Relaxed structures from a DFT study of the reaction N-H* + Si(NCO)4 → N-Si(NCO)3* + HNCO (first ligand exchange) on β-Si3N4(0001) with 6.0 NH2 and 6.0 NH per nm²

They can include metastable forms, forms that only their symmetry keeps from distorting, and reference structures, such as a clean host or a free molecule. Many lattices were held, and may come from another functional. Learned potentials proposed many of the starting structures, and made any amorphous part.

A slab (3 C, 44 H, 72 N, 3 O and 46 Si atoms), relaxed in r2SCAN+rVV10 with the first 60 atoms held:
168
Lattice="13.1581 0 0 -6.5791 11.3953 0 0 0 27.5" pbc="T T F"
H 10.907 0.976 6
H 6.859 1.361 6
H 1.971 1.461 6
H 4.328 4.775 6
H 0.28 5.159 6
H 8.55 5.26 6
H -2.251 8.573 6
H 6.859 8.958 6
H 1.971 9.058 6
H 4.546 1.866 6.36
H -0.657 2.727 6.36
H 9.269 3.005 6.359
H -2.033 5.664 6.36
H 5.922 6.525 6.36
H 2.689 6.803 6.359
H 4.546 9.463 6.36
H -0.657 10.323 6.36
H -3.89 10.602 6.359
N 8.772 0 7.197
Si 10.487 0.212 7.197
Si 7.731 1.379 7.197
Si 1.52 2.207 7.197
N -0.203 2.392 7.197
N 4.609 2.426 7.197
N 8.752 2.779 7.197
N 2.193 3.798 7.197
Si 3.908 4.011 7.197
Si 1.152 5.177 7.197
Si 8.099 6.006 7.197
N -1.97 6.225 7.197
N 6.376 6.191 7.197
N 2.173 6.577 7.197
N -4.386 7.597 7.197
Si -2.672 7.809 7.197
Si 7.731 8.975 7.197
Si 1.52 9.804 7.197
N -0.203 9.989 7.197
N 4.609 10.023 7.197
N -4.406 10.375 7.197
N 4.386 0 8.649
N 10.985 1.02 8.649
N 1.97 1.372 8.649
N 6.783 1.406 8.649
Si 5.059 1.591 8.649
Si -1.152 2.42 8.649
Si 9.251 3.586 8.649
N -2.193 3.799 8.649
N 4.406 4.818 8.649
N 0.203 5.205 8.649
N 8.549 5.171 8.649
Si -1.52 5.389 8.649
Si 5.427 6.218 8.649
Si 2.672 7.384 8.649
N 4.386 7.597 8.649
N -2.173 8.617 8.649
N 1.97 8.969 8.649
N 6.782 9.003 8.649
Si 5.059 9.188 8.649
Si -1.152 10.017 8.649
Si -3.908 11.183 8.649
Si 10.492 0.201 10.102
Si 7.738 1.391 10.103
Si 1.505 2.207 10.102
N -0.22 2.391 10.094
N 4.619 2.415 10.094
N 8.761 2.791 10.094
N 2.193 3.799 10.129
Si 3.914 3.999 10.101
Si 1.158 5.188 10.101
Si 8.087 6.007 10.102
N -1.962 6.211 10.094
N 6.361 6.191 10.093
N 2.183 6.589 10.093
N -4.385 7.598 10.131
Si -2.663 7.797 10.102
Si 7.74 8.987 10.101
Si 1.503 9.803 10.1
N -0.22 9.989 10.093
N 4.616 10.009 10.095
N -4.399 10.39 10.094
N 2.192 11.393 10.137
Si 2.675 7.397 11.549
N 4.383 0.004 11.642
N 10.987 1.001 11.557
N 1.951 1.377 11.555
N 6.796 1.421 11.558
Si 5.076 1.589 11.556
Si -1.163 2.407 11.557
Si 9.247 3.603 11.555
N -2.192 3.798 11.646
N 4.411 4.803 11.555
N 0.216 5.225 11.555
N 8.532 5.175 11.555
Si -1.505 5.386 11.556
Si 5.421 6.205 11.556
N 4.39 7.598 11.649
N -2.165 8.599 11.555
N 1.946 8.967 11.557
N 6.796 9.016 11.555
Si 5.079 9.186 11.555
Si -1.169 10.01 11.552
Si -3.915 11.201 11.555
N -0.155 2.417 12.936
N 4.569 2.452 12.94
N 8.754 2.727 12.937
N 6.425 6.22 12.937
N -2.017 6.252 12.936
N 2.198 6.51 12.944
N -0.161 10.043 12.93
N 4.558 10.056 12.933
N -4.405 10.324 12.936
Si 10.477 0.236 13.027
Si 7.719 1.372 13.026
Si 1.539 2.205 13.023
Si 3.901 4.02 13.017
Si 1.141 5.151 13.019
Si 8.12 6.007 13.021
Si -2.681 7.825 13.02
Si 7.727 8.96 13.018
Si 1.527 9.827 13.002
N 8.771 0.004 13.2
N 2.196 3.797 13.17
N -4.385 7.597 13.179
H 4.148 1.82 13.623
H 9.511 2.686 13.621
H -0.5 3.088 13.624
H -2.435 5.619 13.62
H 3.01 6.359 13.554
H 6.085 6.897 13.622
H -3.651 10.287 13.622
H -0.498 10.734 13.604
H 4.227 9.42 13.653
H 1.887 7.874 14.111
N 10.912 1.144 14.424
N 6.723 1.298 14.431
N 2.109 1.388 14.428
N 4.324 4.942 14.416
N 0.147 5.091 14.421
N 8.684 5.177 14.425
N -2.228 8.733 14.411
N 1.975 8.871 14.378
N 6.718 8.905 14.423
H -1.249 8.958 14.526
H 1.802 0.439 14.594
H 11.886 1.353 14.589
H 6.058 2.045 14.584
H 8.37 4.227 14.57
H 5.303 5.144 14.564
H -0.536 5.82 14.569
H 6.132 9.717 14.563
H 10.427 0.882 15.271
H 7.208 1.043 15.281
H 2.096 1.935 15.279
H 3.867 4.65 15.271
H 0.613 4.818 15.276
H 8.643 5.716 15.28
H -2.672 8.493 15.286
H 7.226 8.705 15.277
Si 2.014 9.166 16.017
N 3.382 10.047 16.531
N 0.716 10.102 16.602
C 4.543 10.145 16.81
C 2.154 6.49 16.892
N 2.017 7.678 16.862
C -0.442 10.256 16.877
O 2.27 5.327 16.99
O 5.666 10.31 17.093
O -1.554 10.462 17.167

A slab (3 C, 44 H, 72 N, 3 O and 46 Si atoms), relaxed in r2SCAN+rVV10 with the first 60 atoms held:
168
Lattice="13.1581 0 0 -6.5791 11.3953 0 0 0 27.5" pbc="T T F"
H 10.907 0.976 6
H 6.859 1.361 6
H 1.971 1.461 6
H 4.328 4.775 6
H 0.28 5.159 6
H 8.55 5.26 6
H -2.251 8.573 6
H 6.859 8.958 6
H 1.971 9.058 6
H 4.546 1.866 6.36
H -0.657 2.727 6.36
H 9.269 3.005 6.359
H -2.033 5.664 6.36
H 5.922 6.525 6.36
H 2.689 6.803 6.359
H 4.546 9.463 6.36
H -0.657 10.323 6.36
H -3.89 10.602 6.359
N 8.772 0 7.197
Si 10.487 0.212 7.197
Si 7.731 1.379 7.197
Si 1.52 2.207 7.197
N -0.203 2.392 7.197
N 4.609 2.426 7.197
N 8.752 2.779 7.197
N 2.193 3.798 7.197
Si 3.908 4.011 7.197
Si 1.152 5.177 7.197
Si 8.099 6.006 7.197
N -1.97 6.225 7.197
N 6.376 6.191 7.197
N 2.173 6.577 7.197
N -4.386 7.597 7.197
Si -2.672 7.809 7.197
Si 7.731 8.975 7.197
Si 1.52 9.804 7.197
N -0.203 9.989 7.197
N 4.609 10.023 7.197
N -4.406 10.375 7.197
N 4.386 0 8.649
N 10.985 1.02 8.649
N 1.97 1.372 8.649
N 6.783 1.406 8.649
Si 5.059 1.591 8.649
Si -1.152 2.42 8.649
Si 9.251 3.586 8.649
N -2.193 3.799 8.649
N 4.406 4.818 8.649
N 0.203 5.205 8.649
N 8.549 5.171 8.649
Si -1.52 5.389 8.649
Si 5.427 6.218 8.649
Si 2.672 7.384 8.649
N 4.386 7.597 8.649
N -2.173 8.617 8.649
N 1.97 8.969 8.649
N 6.782 9.003 8.649
Si 5.059 9.188 8.649
Si -1.152 10.017 8.649
Si -3.908 11.183 8.649
Si 10.493 0.201 10.106
Si 7.738 1.389 10.103
Si 1.503 2.207 10.101
N -0.222 2.39 10.095
N 4.619 2.415 10.092
N 8.76 2.791 10.094
N 2.191 3.799 10.131
Si 3.913 3.998 10.1
Si 1.158 5.189 10.101
Si 8.088 6.008 10.101
N -1.961 6.212 10.094
N 6.362 6.189 10.093
N 2.181 6.591 10.093
N -4.383 7.598 10.129
Si -2.662 7.798 10.103
Si 7.741 8.986 10.1
Si 1.504 9.802 10.104
N -0.219 9.989 10.093
N 4.616 10.009 10.093
N -4.399 10.389 10.092
N 2.192 11.393 10.139
Si 9.248 3.605 11.55
Si 2.675 7.402 11.547
Si 5.081 9.183 11.549
N 4.383 0.003 11.638
N 10.985 0.997 11.564
N 1.948 1.375 11.554
N 6.797 1.425 11.559
Si 5.076 1.586 11.552
Si -1.168 2.402 11.558
N -2.192 3.798 11.647
N 4.411 4.801 11.554
N 0.215 5.228 11.556
N 8.532 5.177 11.555
Si -1.507 5.387 11.557
Si 5.421 6.204 11.554
N 4.391 7.595 11.644
N -2.163 8.6 11.557
N 1.943 8.971 11.567
N 6.799 9.012 11.552
Si -1.165 10.011 11.554
Si -3.913 11.199 11.554
N -0.155 2.431 12.934
N 4.549 2.444 12.932
N 8.755 2.726 12.929
N -2.024 6.25 12.938
N 6.422 6.214 12.938
N 2.203 6.504 12.936
N -0.157 10.056 12.93
N 4.566 10.052 12.92
N -4.402 10.322 12.934
Si 10.485 0.224 13.046
Si 7.719 1.37 13.029
Si 1.537 2.207 13.017
Si 3.898 4.018 13.012
Si 1.141 5.151 13.016
Si 8.117 6.006 13.022
Si -2.683 7.827 13.022
Si 7.725 8.962 13.019
Si 1.531 9.831 13.024
N 8.775 0.01 13.217
N 2.194 3.797 13.175
N 8.77 7.596 13.179
H 4.111 1.81 13.604
H -0.483 3.125 13.608
H -2.445 5.618 13.621
H 3.01 6.36 13.554
H 6.078 6.882 13.629
H -3.647 10.274 13.621
H -0.499 10.733 13.615
H 9.464 2.789 13.653
H 4.326 9.427 13.682
H 1.842 7.856 14.026
N 6.7 1.338 14.418
N 2.103 1.377 14.42
N 4.328 4.931 14.416
N 0.145 5.095 14.418
N 8.671 5.174 14.432
N -2.232 8.735 14.418
N 1.944 8.836 14.373
N 6.725 8.915 14.428
N 11.025 0.955 14.494
H 11.956 1.347 14.511
H 5.992 2.062 14.45
H -1.25 8.962 14.509
H 1.801 0.423 14.557
H 8.284 4.256 14.609
H 5.307 5.137 14.567
H -0.561 5.804 14.558
H 6.166 9.732 14.638
H 10.404 1.423 15.135
H 7.196 1.295 15.299
H 2.051 1.909 15.279
H 3.898 4.599 15.271
H 0.605 4.843 15.282
H 8.641 5.734 15.275
H -2.599 8.37 15.289
H 7.202 8.584 15.258
Si 2.294 8.829 15.998
N 3.814 8.149 16.339
C 4.763 7.431 16.441
O 5.711 6.756 16.575
C 8.91 0.162 16.74
N 2.291 10.366 16.718
O 8.925 1.333 16.818
C 0.079 7.398 16.91
N 1.178 7.879 16.886
O -0.977 6.899 16.995

A slab (3 C, 44 H, 72 N, 3 O and 46 Si atoms), relaxed in r2SCAN+rVV10 with the first 60 atoms held:
168
Lattice="13.1581 0 0 -6.5791 11.3953 0 0 0 27.5" pbc="T T F"
H 10.907 0.976 6
H 6.859 1.361 6
H 1.971 1.461 6
H 4.328 4.775 6
H 0.28 5.159 6
H 8.55 5.26 6
H -2.251 8.573 6
H 6.859 8.958 6
H 1.971 9.058 6
H 4.546 1.866 6.36
H -0.657 2.727 6.36
H 9.268 3.005 6.359
H -2.033 5.664 6.36
H 5.922 6.525 6.36
H 2.69 6.803 6.359
H 4.546 9.463 6.36
H -0.657 10.323 6.36
H -3.89 10.602 6.359
N 8.772 0 7.197
Si 10.487 0.212 7.197
Si 7.731 1.378 7.197
Si 1.52 2.207 7.197
N -0.203 2.392 7.197
N 4.609 2.426 7.197
N 8.752 2.779 7.197
N 2.193 3.798 7.197
Si 3.908 4.011 7.197
Si 1.152 5.177 7.197
Si 8.099 6.006 7.197
N -1.97 6.225 7.197
N 6.376 6.19 7.197
N 2.173 6.577 7.197
N -4.386 7.597 7.197
Si -2.672 7.809 7.197
Si 7.731 8.975 7.197
Si 1.52 9.804 7.197
N -0.203 9.989 7.197
N 4.609 10.023 7.197
N -4.406 10.375 7.197
N 4.386 0 8.649
N 10.985 1.02 8.649
N 1.97 1.372 8.649
N 6.782 1.406 8.649
Si 5.059 1.591 8.649
Si -1.152 2.42 8.649
Si 9.251 3.586 8.649
N -2.193 3.798 8.649
N 4.406 4.818 8.649
N 0.203 5.205 8.649
N 8.549 5.171 8.649
Si -1.52 5.39 8.649
Si 5.427 6.218 8.649
Si 2.672 7.384 8.649
N 4.386 7.597 8.649
N -2.173 8.617 8.649
N 1.97 8.969 8.649
N 6.782 9.003 8.649
Si 5.059 9.188 8.649
Si -1.152 10.017 8.649
Si -3.908 11.183 8.649
Si 10.492 0.201 10.103
Si 7.738 1.391 10.103
Si 1.505 2.207 10.103
N -0.22 2.39 10.095
N 4.619 2.414 10.095
N 8.761 2.791 10.094
N 2.192 3.799 10.129
Si 3.913 3.999 10.101
Si 1.158 5.187 10.101
Si 8.087 6.007 10.102
N -1.962 6.211 10.094
N 6.361 6.191 10.094
N 2.183 6.589 10.093
N -4.385 7.598 10.131
Si -2.664 7.797 10.102
Si 7.739 8.988 10.101
Si 1.503 9.803 10.1
N -0.22 9.989 10.094
N 4.616 10.01 10.095
N -4.4 10.39 10.094
N 2.192 11.393 10.137
Si 2.674 7.397 11.549
N 4.383 0.004 11.642
N 10.987 1.001 11.557
N 1.951 1.377 11.555
N 6.796 1.421 11.558
Si 5.076 1.589 11.557
Si -1.163 2.407 11.558
Si 9.247 3.603 11.555
N -2.192 3.798 11.647
N 4.411 4.803 11.555
N 0.216 5.226 11.556
N 8.532 5.175 11.555
Si -1.506 5.386 11.557
Si 5.421 6.205 11.556
N 4.389 7.598 11.65
N -2.164 8.599 11.556
N 1.945 8.967 11.558
N 6.796 9.017 11.555
Si 5.079 9.186 11.555
Si -1.169 10.01 11.552
Si -3.915 11.201 11.556
N -0.155 2.417 12.936
N 4.569 2.452 12.94
N 8.753 2.728 12.937
N 6.425 6.22 12.937
N -2.018 6.251 12.936
N 2.199 6.51 12.944
N -0.161 10.044 12.931
N 4.558 10.056 12.934
N -4.405 10.324 12.936
Si 10.477 0.237 13.027
Si 7.718 1.373 13.026
Si 1.539 2.205 13.023
Si 3.901 4.02 13.017
Si 1.141 5.151 13.019
Si 8.12 6.007 13.021
Si -2.681 7.825 13.021
Si 7.727 8.96 13.018
Si 1.527 9.827 13.002
N 8.77 0.005 13.201
N 2.196 3.797 13.17
N -4.385 7.598 13.18
H 4.147 1.82 13.623
H 9.511 2.686 13.62
H -0.5 3.087 13.625
H -2.436 5.619 13.62
H 3.011 6.358 13.553
H 6.085 6.897 13.622
H -3.65 10.286 13.623
H -0.497 10.736 13.603
H 4.22 9.419 13.651
H 1.891 7.873 14.108
N 10.91 1.147 14.423
N 6.721 1.299 14.431
N 2.11 1.386 14.428
N 4.324 4.943 14.416
N 0.147 5.091 14.421
N 8.682 5.177 14.426
N -2.228 8.732 14.412
N 1.977 8.871 14.376
N 6.718 8.904 14.424
H -1.252 8.964 14.527
H 1.8 0.438 14.592
H 11.884 1.352 14.594
H 6.054 2.042 14.584
H 8.368 4.227 14.569
H 5.304 5.143 14.564
H -0.539 5.819 14.567
H 6.128 9.714 14.561
H 10.417 0.896 15.269
H 7.202 1.041 15.283
H 2.095 1.931 15.28
H 3.866 4.65 15.271
H 0.612 4.82 15.277
H 8.639 5.716 15.281
H -2.674 8.496 15.288
H 7.229 8.711 15.278
Si 2.007 9.165 16.015
N 3.356 10.072 16.531
N 0.689 10.075 16.595
C 4.518 10.201 16.791
C 2.161 6.488 16.892
N 2.036 7.678 16.861
C -0.465 10.236 16.881
O 2.271 5.325 16.988
O 5.641 10.398 17.054
O -1.575 10.447 17.177

A slab (3 C, 44 H, 72 N, 3 O and 46 Si atoms), relaxed in r2SCAN+rVV10 with the first 60 atoms held:
168
Lattice="13.1581 0 0 -6.5791 11.3953 0 0 0 27.5" pbc="T T F"
H 10.907 0.976 6
H 6.859 1.361 6
H 1.971 1.461 6
H 4.328 4.775 6
H 0.28 5.159 6
H 8.55 5.26 6
H -2.251 8.573 6
H 6.859 8.958 6
H 1.971 9.058 6
H 4.546 1.866 6.36
H -0.657 2.727 6.36
H 9.269 3.005 6.359
H -2.033 5.664 6.36
H 5.922 6.525 6.36
H 2.689 6.803 6.359
H 4.546 9.463 6.36
H -0.657 10.323 6.36
H -3.89 10.602 6.359
N 8.772 0 7.197
Si 10.487 0.212 7.197
Si 7.731 1.379 7.197
Si 1.52 2.207 7.197
N -0.203 2.392 7.197
N 4.609 2.426 7.197
N 8.752 2.779 7.197
N 2.193 3.798 7.197
Si 3.908 4.011 7.197
Si 1.152 5.177 7.197
Si 8.099 6.006 7.197
N -1.97 6.225 7.197
N 6.376 6.191 7.197
N 2.173 6.577 7.197
N -4.386 7.597 7.197
Si -2.672 7.809 7.197
Si 7.731 8.975 7.197
Si 1.52 9.804 7.197
N -0.203 9.989 7.197
N 4.609 10.023 7.197
N -4.406 10.375 7.197
N 4.386 0 8.649
N 10.985 1.02 8.649
N 1.97 1.372 8.649
N 6.783 1.406 8.649
Si 5.059 1.591 8.649
Si -1.152 2.42 8.649
Si 9.251 3.586 8.649
N -2.193 3.799 8.649
N 4.406 4.818 8.649
N 0.203 5.205 8.649
N 8.549 5.171 8.649
Si -1.52 5.389 8.649
Si 5.427 6.218 8.649
Si 2.672 7.384 8.649
N 4.386 7.597 8.649
N -2.173 8.617 8.649
N 1.97 8.969 8.649
N 6.782 9.003 8.649
Si 5.059 9.188 8.649
Si -1.152 10.017 8.649
Si -3.908 11.183 8.649
Si 10.492 0.201 10.102
Si 7.738 1.391 10.103
Si 1.505 2.207 10.102
N -0.22 2.39 10.094
N 4.619 2.414 10.094
N 8.761 2.791 10.094
N 2.193 3.799 10.129
Si 3.914 3.999 10.101
Si 1.158 5.188 10.101
Si 8.087 6.007 10.101
N -1.962 6.211 10.094
N 6.361 6.191 10.093
N 2.183 6.589 10.093
N -4.385 7.598 10.13
Si -2.663 7.797 10.102
Si 7.74 8.988 10.101
Si 1.503 9.803 10.1
N -0.22 9.989 10.093
N 4.616 10.009 10.095
N -4.399 10.39 10.094
N 2.192 11.393 10.137
Si 2.674 7.397 11.549
N 4.383 0.003 11.642
N 10.987 1.002 11.556
N 1.951 1.377 11.555
N 6.796 1.421 11.557
Si 5.075 1.589 11.556
Si -1.163 2.407 11.557
Si 9.247 3.603 11.554
N -2.192 3.798 11.646
N 4.411 4.803 11.554
N 0.216 5.225 11.555
N 8.532 5.175 11.554
Si -1.505 5.386 11.556
Si 5.421 6.205 11.556
N 4.39 7.598 11.65
N -2.164 8.599 11.555
N 1.946 8.967 11.558
N 6.796 9.016 11.554
Si 5.079 9.186 11.555
Si -1.169 10.009 11.552
Si -3.915 11.201 11.556
N -0.156 2.415 12.936
N 4.569 2.452 12.94
N 8.753 2.728 12.936
N 6.425 6.219 12.937
N -2.016 6.252 12.936
N 2.198 6.511 12.944
N -0.161 10.043 12.931
N 4.56 10.058 12.934
N -4.406 10.324 12.936
Si 10.477 0.237 13.026
Si 7.719 1.373 13.025
Si 1.538 2.205 13.023
Si 3.9 4.02 13.017
Si 1.141 5.151 13.019
Si 8.12 6.006 13.02
Si -2.68 7.824 13.02
Si 7.728 8.959 13.017
Si 1.528 9.828 13.002
N 8.771 0.005 13.199
N 2.195 3.797 13.17
N -4.384 7.597 13.178
H 4.147 1.819 13.623
H 9.511 2.688 13.619
H -0.503 3.081 13.627
H -2.431 5.619 13.621
H 3.009 6.36 13.554
H 6.085 6.896 13.622
H -3.652 10.288 13.623
H -0.498 10.733 13.604
H 4.228 9.421 13.653
H 1.89 7.877 14.115
N 10.908 1.145 14.425
N 6.723 1.301 14.431
N 2.107 1.387 14.429
N 4.324 4.943 14.415
N 0.149 5.092 14.423
N 8.683 5.177 14.425
N -2.229 8.732 14.411
N 1.978 8.875 14.379
N 6.719 8.901 14.423
H -1.251 8.957 14.529
H 1.796 0.44 14.596
H 11.881 1.343 14.607
H 6.058 2.047 14.58
H 8.367 4.228 14.571
H 5.304 5.144 14.561
H -0.531 5.824 14.573
H 6.137 9.716 14.564
H 10.403 0.903 15.266
H 7.213 1.055 15.282
H 2.095 1.934 15.28
H 3.868 4.652 15.271
H 0.618 4.82 15.277
H 8.644 5.717 15.28
H -2.677 8.494 15.285
H 7.231 8.704 15.275
Si 2.03 9.175 16.017
N 3.407 10.036 16.528
N 0.746 10.127 16.606
C 4.565 10.225 16.766
C -0.416 10.307 16.849
C 2.162 6.501 16.895
N 2.015 7.688 16.864
O 2.285 5.339 16.992
O 5.683 10.469 17.01
O -1.53 10.539 17.112
